DFT results

a fit to the RPA's screening (on r2SCAN's bands) gives zinc aluminum selenide in C2/m an inverse range of the screening of 1.24 Å⁻¹.
a fit to the RPA's screening (on r2SCAN's bands) predicts that potassium cyanide in P4mm has an inverse range of the screening of 1.37 Å⁻¹.
a fit to the RPA's screening (on r2SCAN's bands) predicts that Y3O3TeCl in R3m has an inverse range of the screening of 1.33 Å⁻¹.
a fit to the RPA's screening (on r2SCAN's bands) predicts that YAl(BO3)2 in P63/m has an inverse range of the screening of 1.48 Å⁻¹.
a fit to the RPA's screening (on r2SCAN's bands) predicts that LaMoN₃ in P31c has an inverse range of the screening of 1.41 Å⁻¹.
a fit to the RPA's screening (on r2SCAN's bands) predicts that ordered Zr₀.₅Ti₀.₅S₃ in Pm has an inverse range of the screening of 1.33 Å⁻¹.
a fit to the RPA's screening (on r2SCAN's bands) predicts that calcium nitride in Pnma has an inverse range of the screening of 1.33 Å⁻¹.
a fit to the RPA's screening (on r2SCAN's bands) gives aluminum phosphate in Pnma an inverse range of the screening of 1.48 Å⁻¹.
a fit to the RPA's screening (on r2SCAN's bands) predicts that BeAlBO4 in Pnma has an inverse range of the screening of 1.54 Å⁻¹.
a fit to the RPA's screening (on r2SCAN's bands) predicts that niobium dioxyfluoride in P4mm has an inverse range of the screening of 1.16 Å⁻¹.
a fit to the RPA's screening (on r2SCAN's bands) predicts that zinc blende cadmium telluride in F4̄3m has an inverse range of the screening of 1.13 Å⁻¹.
a fit to the RPA's screening (on r2SCAN's bands) predicts that Ca₅ZnO₆ in C2/m has an inverse range of the screening of 1.43 Å⁻¹.
a fit to the RPA's screening (on r2SCAN's bands) gives ZnBeAlSi2BN6 in P1 an inverse range of the screening of 1.48 Å⁻¹.
a fit to the RPA's screening (on r2SCAN's bands) gives MgSe in Pm-3n an inverse range of the screening of 1.06 Å⁻¹.
a fit to the RPA's screening (on r2SCAN's bands) gives magnesium metasilicate in P6₃/mmc an inverse range of the screening of 1.49 Å⁻¹.
a fit to the RPA's screening (on r2SCAN's bands) predicts that GaAlB₂O₆ in C2/c has an inverse range of the screening of 1.55 Å⁻¹.